{"formula": "clean (0001) surface of ruthenium", "case": "C atom (bonded to 2 H and O, and to Ru of the surface) of intact adsorbed HCHO, coverage 0.99 per nm²", "xc": "r2SCAN on r2SCAN+rVV10 geometries", "ground-state q_Bader(C) [e]": 0.31, "final-state Bader charge of C, including the core-hole charge [e]": -0.56, "Bader electron gain ΔN of the adsorbate in response to core ionization (overestimates the transferred charge)": 0.78}
{"formula": "surface of dried amorphous SiO2, with exposed Si atoms under strain and 1.4 free OH per square nanometre", "case": "C atom (in C9H24N3Zr; bonded to 2 H, N and C; C-N 1.45 Å, C-C 1.53 Å; one of 2 alike) of reacted Zr(NEtMe)4 (split into C9H24N3Zr (on O and Si) and C3H8N (on Si)), coverage 0.69 per nm²", "xc": "r2SCAN ΔSCF on r2SCAN+rVV10 geometries", "remark": "its lab check passed, but had no case like this; one small patch, and a learned potential made the glass; the surface is metastable, as it has a lower form; other products may be lower", "C 1s binding energy (referenced to the vacuum level of the adsorbate-free surface, calibrated to one measured line) [eV]": 291.18}
{"formula": "monoclinic zirconium dioxide", "sg": "No. 14", "case": "Cu substitutional on Zr (Cu_Zr), in its lowest form at each charge", "xc": "DFT-r2SCAN", "remark": "the spin is unsure; not checked against measurements", "(−/2−) charge transition level above the VBM [eV]": 1.23, "pressure derivative of the (-1/-2) level position above the valence-band maximum [meV/GPa]": 24, "pressure coefficient of EC − ε(-1/-2) [meV/GPa]": -23}
{"formula": "RuAl(111)-Al (CsCl prototype), flat clean surface", "case": "primitive surface cell", "xc": "r2SCAN + Boltzmann transport", "remark": "this method missed its lab check on pure metals", "1 − p, with p the Fuchs specularity parameter (0 for specular reflection)": 0.660, "thickness-normalized surface resistivity contribution, Δρ·t per surface, thick film [μΩ cm nm]": 7.67, "diffuse scattering fraction 1 - p before relaxation (0 for specular scattering)": 0.637, "fully diffuse value of one surface's contribution to (ρ − ρ0)d in a thick film [μΩ cm nm]": 11.62}
{"formula": "the reaction CH2N* → CH2* + N* on Ru/Si-terminated CsCl-type RuSi(110)", "xc": "harmonic transition-state theory on r2SCAN+rVV10//rev-vdW-DF2", "remark": "the same calculation in rev-vdW-DF2 missed its lab check on barriers", "lg(k_fwd/s⁻¹) at 200 °C": -9.8, "lg(k_fwd/s⁻¹) at 300 °C": -5.8, "lg(k_fwd/s⁻¹) at 400 °C": -3.0, "log10 of the reverse rate constant in s⁻¹ at 300 °C, per site at unit coverages": 1.6}
{"formula": "short-circuited Ru(0001)/Hf0.5Zr0.5O2(111)/Ru(0001) capacitor with a polar Pca2_1 film", "case": "6 cation planes thick, ordered alloy, hcp Ru strained to fit the film, abrupt single-domain model, polarization counted from cubic fluorite, with 1/2 O removed and 1/2 F added for each outermost cation at its top interface, polarized away from the top interface", "xc": "RPBE on r2SCAN+rVV10 geometries", "remark": "the same calculation in HSE06 missed its lab check", "n-type SBH (polarization away from the interface) [eV]": 1.41, "electron barrier height for polarization directed toward the interface [eV]": 1.83, "hole barrier height for polarization directed away from the interface [eV]": 2.71, "hole Schottky barrier height with polarization pointing toward the interface [eV]": 2.29}
{"formula": "gas-phase dissociative electron attachment e⁻ + BEtCl → BCl⁻ + C2H5", "xc": "PBE0-D3(BJ)//ωB97X-D3(BJ)", "remark": "not checked against measurements", "thermochemical threshold at 0 K [eV]": 2.74}
{"formula": "gas-phase dissociative ionization e⁻ + LaEtCl2 → LaCl2⁺ + C2H5 + 2 e⁻", "xc": "B2GP-PLYP-D3(BJ)//ωB97X-D3(BJ)", "remark": "not checked against measurements", "thermochemical threshold at 0 K [eV]": 8.61}
{"formula": "amorphous oxide of In and Zn in the atomic ratio 1:3", "case": "O atom (bonded to 4 Zn; 2.98 Å from the defect) at an O vacancy holding two H (charge +2; as one H on metal and a hydroxyl; the missing O was bonded to 2 In and 2 Zn; nearest metals Zn at 1.8 Å, Zn at 2.3 Å, In at 2.5 Å, In at 2.6 Å and Zn at 2.8 Å)", "xc": "LAK on r2SCAN geometries", "remark": "such values missed their lab check; a learned potential made the glass", "C_Q(¹⁷O) [MHz]": 2.22}
{"formula": "electron-impact dissociative attachment of BeI2 gas forming BeI and I⁻", "xc": "PBE0-D3(BJ)//ωB97X-D3(BJ)", "remark": "not checked against measurements", "thermochemical threshold at 0 K [eV]": 0.97}
{"formula": "H-terminated Si(110)", "case": "reaction CH3(g) + H* → CH4(g) (abstraction by a radical) at a surface Si atom, 1.25 nm² cell", "xc": "rev-vdW-DF2//r2SCAN+rVV10", "remark": "r2SCAN+rVV10 missed its lab check on barriers", "transition-state energy above the adsorbed reactants [eV]": -0.01, "energy of the activated complex with the isolated reactants taken as zero [eV]": -0.13, "Ea,rev (from adsorbed products) [eV]": 1.29, "overall energy barrier including desorption (largest rise from any state to a subsequent one) [eV]": 0.11}
{"formula": "melt-quenched amorphous InGaZnO4 (quench rate 270 K/ps)", "case": "In atom (bonded to 6 O at 2.15 to 2.33 Å), defect-free, quenched sample 1", "xc": "LAK on r2SCAN geometries", "remark": "such values missed their lab check, which had only other elements; a learned potential made the glass; the sign means little, as η is near 1", "quadrupole coupling constant C_Q of ¹¹⁵In [MHz]": 148}